With PBE, we obtain for the (100) surface of In3Ga2AlP6 (space group C2) (12.0 Å film) an electron affinity (EA) of 4.00 eV. With PBE, we obtain for a Hf_Zr center (site 3 of 3) in Zr3WTiC5 (space group R3m) (with 11.1% hafnium) (remark: doubtful: the cells may differ in a second way, such as a distortion that only some of them made, so their differences needn't come from the stated change) a N(E) within ~0.4 eV of E_F of 0.241 states/eV per atom. Calculations on SnGeS2Se2 (space group Pm) with LDA (remark: doubtful: it includes the strain energy of another functional's geometry) yield a ΔE_f of -0.30 eV/atom. With PBEsol, we obtain for Y2Ni2Al(100) (space group Immm) (6.2 Å thick) a theoretical band gap of 0.00 eV.